Simulation summary

crystal	space group	theory	states at the Fermi level [per eV per atom]
rhombohedral LaPdCuAl	R3m	r2SCAN	0.64
monoclinic La2AuTe4	P21/m	r²SCAN+rVV10	0.12
orthorhombic Ca3Pd2As3	Cmcm	r2SCAN	0.29
orthorhombic Nb12AuAl3	Pmmm	r2SCAN	1.37